{"formula": "Hf2MgSc6", "sg": "P-6m2", "xc": "DFT (r2SCAN)", "heat of formation [eV atom⁻¹]": 0.05}
{"formula": "Ga3Rh2NiTi3", "sg": "P-62m", "xc": "DFT (r2SCAN)", "ε″ (interband, 0.5 eV)": 22, "ε″ (interband, 0.75 eV)": 31, "ε″ (interband, 1 eV)": 47, "ε″ (interband, 1.25 eV)": 41, "ε″ (interband, 1.5 eV)": 34, "ε″ (interband, 2 eV)": 28}
{"formula": "Rh2Ni7Y3", "sg": "R-3m", "xc": "DFT (r2SCAN)", "site-averaged Rh spin moment (incl. induced contributions) [μB]": 0.46}
{"formula": "Cu10YLa", "sg": "Pmmm", "xc": "DFT (r2SCAN)", "density of states at the Fermi energy [per eV per atom]": 0.52}